First-principles data

Calculations on aqueous-phase [Ru(C₆H₁₂NO₄)(H₂O)₂]2+ (octahedral, doublet, ligand bound by 2 alcohol OH, 1 amine N and 1 carboxyl O, protonated at coordinated alcohol O ×2; ligand, in any protonation state: bicinate) with B3LYP-D4/C-PCM with 12 explicit outer waters yield a mean ruthenium–carboxyl oxygen bond length of 1.998 angstrom, a mean bond length from Ru to the ligand's alcohol OH of 2.008 Å, an average Ru–N(amine) bond length of 2.067 angstrom, a d_avg(Ru–OH₂) of 2.124 angstrom, a number of hydrogen bonds donated to outer-sphere water molecules of 6 and a number of H-bonds accepted by the solute from the outer waters of 4. Calculations on the monocation [Ru(C₈H₅O₄)(OH)(H₂O)₄]⁺ in water solution (octahedral, doublet, ligand bound by 1 carboxyl O, protonated at carboxyl O; ligand, in any protonation state: phthalate) with B3LYP-D4/C-PCM with 12 explicit outer waters yield a mean ruthenium–carboxyl oxygen bond length of 2.044 angstrom, an average Ru–O distance to the hydroxo ligands of 1.960 angstrom, a d_avg(Ru–OH₂) of 2.092 angstrom, a number of hydrogen bonds donated to outer-sphere water molecules of 7 and a number of H-bonds accepted by the solute from the outer waters of 4.